## SiMe3F adsorbed on Ir(111), with a quarter layer of O in fcc hollows (2×2), coverage 0.98 per nm², intact
r²SCAN+rVV10 results
length of the shortest adsorbate-to-surface F-Ir bond: 2.36 Å
largest-magnitude change in Si-F bond length on adsorption (signed): 0.040 Å